crystal, symmetry, method, V/N [Å^3/atom]
AlIn3AsSb3, Pmm2, r2SCAN+D4, 31.4